First-principles data

We ran DD-RSH-CAM on a C-on-N substitution in Al7BN8 (space group No. 8) (ordered alloy, substitution at a 2a site surrounded by 1 boron and 3 aluminum atoms, on average 1.83 Å away) and found that its r_min(C–B), charge state q = 0 is 1.63 angstrom, its C displacement from the ideal lattice site, charge state 0 is 0.09 angstrom, its r_min(C–B), charge state q = -1 is 1.54 angstrom and its C displacement from the ideal lattice site, charge state -1 is 0.07 angstrom.